r2SCAN run on tetragonal LaCu3Zn (space group I4mm, #107) finished: Vzz at the La nucleus = -2.06 ×10²¹ V/m², lanthanum electric field gradient (EFG) asymmetry parameter = 0.00, magnitude of e²qQ/h at the La site = 10.2 MHz, highest pure quadrupole resonance frequency of lanthanum = 2.20 MHz, Vzz at the Zn nucleus = -0.01 ×10²¹ V/m²
r2SCAN run on tetragonal Pd6SnTe2 (space group I4mm, #107) finished: 4d-projected local density of states at the Fermi level per eV per palladium atom = 0.30, 5s-projected local density of states at the Fermi level per eV per tin atom = 0.028, 5p-projected local density of states at the Fermi level per eV per tin atom = 0.33, 5s-projected local density of states at the Fermi level per eV per tellurium atom = 0.022, 5p-projected local density of states at the Fermi level per eV per tellurium atom = 0.58